Calculated properties

According to r²SCAN+rVV10 with HSE06 band edges, Br on S's site in 2H-MoS2 (P63/mmc) (remark: such peaks were too low in GaN; this method missed its lab check on levels) has an emission maximum assuming radiative hole capture by a center of charge 0 of 0.89 eV.
At the DFT (PBEsol) level, w-GaN:Sc with Sc at 16.7% of cation sites, located in every other (0001) cation plane (unstrained single-domain Ga40Sc8N48 supercell) (remark: the same calculation in r2SCAN+rVV10 missed its lab check) shows a piezoelectric tensor component d33 of 5.0 pm/V, a piezoelectric tensor component d31 of -2.3 pm/V, a piezoelectric tensor component d15 of -3.9 pm/V and a d33,f (clamped film, along c) of 3.39 pm/V.
According to PBE0-D3(BJ)//ωB97X-D3(BJ), the gas-phase dissociation Ni(EtCp)F → Ni(EtCp) + F (remark: not checked against measurements) has a bond dissociation energy D_0 of 5.23 eV.
At the HSE06 hybrid DFT level, an O vacancy near the interface of amorphous HfO2 on amorphous Al2O3 (5.2 Å into the amorphous HfO2 from interface 2, at a site bonded to 4 Hf) (remark: one site in one model; the glass itself may hold the carrier; this method missed its lab check; includes rebonding) shows a vertical defect level above the valence band edge of amorphous HfO2, charge state 0 to -1 of 5.70 eV, a Franck-Condon shift in the final state of the 0 → -1 charge transition of 0.82 eV, a vertical defect level above the valence band edge of amorphous HfO2, charge state -1 to 0 of 3.92 eV, a Franck-Condon shift in the final state of the -1 → 0 charge transition of 0.96 eV and a ΔQ (0/-1) of 6.2 amu^½ Å.